W_In with added H near the a-Al2O3/a-In3GaZn2O8 interface, 0.3 Å into the amorphous In3GaZn2O8 from interface 1 by HISS (remark: one site in one model; a metastable level in HSE06; the glass itself may hold the carrier; the same calculation in HSE06 missed its lab check) -> (+4/+3) charge transition level above the VBM of amorphous In3GaZn2O8 2.82 eV, (+3/+2) charge transition level above the VBM of amorphous In3GaZn2O8 2.98 eV
oxygen vacancy (V_O) close to the interface between amorphous HfO2 and amorphous In3GaZn2O8, 1.2 Å into the amorphous In3GaZn2O8 from interface 1 by TASK (remark: one site in one model; the glass itself may hold the carrier; the defect moves or rebonds away from this site; a lower structure may be missing; the same calculation in HSE06 missed its lab check) -> (+2/0) charge transition level above the VBM of amorphous In3GaZn2O8 1.75 eV